DFT results

Cu₂LaSi (Cmcm) was studied in PET-OMAD-S (machine-learned potential), where its formation energy equals -0.4 eV per atom.